Computed values

Task: estimate the PBEsol result for cubic NbV2 (Fd-3m, cubic).
Answer: isochoric thermal pressure coefficient γV at 300 K calculated with PBEsol 3.79 MPa/K

Task: estimate the PBEsol result for wurtzite BeO (P63mc).
Answer: isochoric thermal pressure coefficient γV at 300 K calculated with PBEsol 3.04 MPa/K

Q: What does PBEsol give for Sc4Pt7Ga6 (Im-3m)?
A: The isochoric thermal pressure coefficient γV at 300 K calculated with PBEsol is 4.90 MPa/K.

Q: What does PBEsol give for hexagonal strontium sulfate (SrSO4) (P6222, hexagonal)?
A: The isochoric thermal pressure coefficient γV at 300 K calculated with PBEsol is 1.31 MPa/K.

Task: estimate the PBEsol result for Sc2Pt5In4 (P3m1).
Answer: isochoric thermal pressure coefficient γV at 300 K calculated with PBEsol 5.69 MPa/K